Calculated properties

Task: estimate the MEAM (force field) result for MnNi2 (P21/m) (+1.5% uniaxial strain along [100]).
Answer: volume per atom 11.5 Å³ per atom

Q: What does r²SCAN give for Co<sub>2</sub>Ru<sub>2</sub>NbTi (No. 44) (+2.25% biaxial strain in the (010) plane)?
A: The density of states N(E) averaged over approximately E<sub>F</sub> ± 0.2 eV is 1.215 states/eV per atom, the strain energy per atom is 16.11 meV/atom and the average in-plane stress (σ<sub>xx</sub> + σ<sub>yy</sub>)/2 (tensile > 0) is 8.073 GPa.

Task: estimate the r²SCAN result for Sn<sub>2</sub>Al<sub>2</sub>BaO<sub>8</sub> (No. 147).
Answer: incompressibility 77 GPa

Task: estimate the rVV10 result for CBrN (No. 107) (remark: doubtful).
Answer: directional harmonic mean hole mass ⟨1/m<sub>h</sub>*⟩⁻¹ 1.490 m0

Q: What does r²SCAN give for Ru<sub>3</sub>SrBa<sub>2</sub>O<sub>9</sub> (No. 166) (at 6 GPa)?
A: The lattice constant a is 5.604 Å, the length of lattice vector c is 21.29 Å, the density ρ is 6.966 g/cm^3, the average distance from each atom to its closest neighbor is 2.133 Å, the d<sub>min</sub>(Sr–first shell) is 2.802 Å and the longest Sr bond length in the first coordination shell is 2.830 Å.

Q: What does HSE06 give for Ag<sub>2</sub>ClI (No. 156) (+1.5% uniaxial strain along [11-20], other dimensions held)?
A: The computed E<sub>g</sub>^dir is 1.673 eV.

Task: estimate the HSE06 result for Al<sub>5</sub>Ga<sub>3</sub>P<sub>7</sub>As (No. 160) (-0.75% biaxial strain in the (0001) plane).
Answer: lattice constant a 3.852 Å, length of lattice vector c 76.34 Å, density ρ 3.229 g/cm^3, average distance from each atom to its closest neighbor 2.363 Å, d<sub>min</sub>(Ga–first shell) 2.362 Å and longest Ga bond length in the first coordination shell 2.367 Å

Task: estimate the SevenNet-l3i5 (machine-learned potential) result for Mg4ZnS5 (R3m).
Answer: volume per atom 22.5 Å³ per atom

Task: estimate the MACE-MPA-0 (machine-learned potential) result for Ga<sub>2</sub>In<sub>2</sub>BAs<sub>5</sub> (No. 160) (-4.5% biaxial strain in the (0001) plane, other dimensions held).
Answer: strain energy per atom 49.16 meV/atom and average in-plane stress (σ<sub>xx</sub> + σ<sub>yy</sub>)/2 (tensile > 0) -7.901 GPa

Q: What does MACE-MPA-0 (machine-learned potential) give for MgLuPd4In2 (R-3m)?
A: The incompressibility is 100 GPa.

Q: What does HSE06 give for SrSi2-type barium silicide (+2.4% biaxial strain in the (001) plane)?
A: The density ρ is 4.129 g/cm^3, the average distance from each atom to its closest neighbor is 2.758 Å, the d<sub>min</sub>(Ba–first shell) is 3.355 Å and the out-of-plane strain ε<sub>⊥</sub> for the (001) orientation is -1.788 %.
Measurements on unstrained BaSi2 (orthorhombic BaSi2 type, Pnma) find a density of 3.54 g/cm³.

Q: What does PET-OMAD-S (machine-learned potential) give for CdRb<sub>2</sub>GeTe<sub>4</sub> (No. 121)?
A: The formation energy from the elements is -0.57 eV atom⁻¹.

Task: estimate the PBEsol+D3(BJ) result for B2PAs (I-42d).
Answer: formation energy from the elements -0.24 eV atom⁻¹

Q: What does HSE06 give for stannite Cu2ZnSiTe4 (I-42m)?
A: The volume per atom is 26.8 Å³ per atom.

Task: estimate the SevenNet-l3i5 (machine-learned potential) result for Cu<sub>5</sub>Ag<sub>2</sub> (No. 15).
Answer: formation energy from the elements 0.08 eV atom⁻¹

Task: estimate the HISS+SOC result for Be<sub>2</sub>Cd<sub>3</sub>Se<sub>4</sub>Te (No. 44).
Answer: computed E<sub>g</sub>^dir 1.881 eV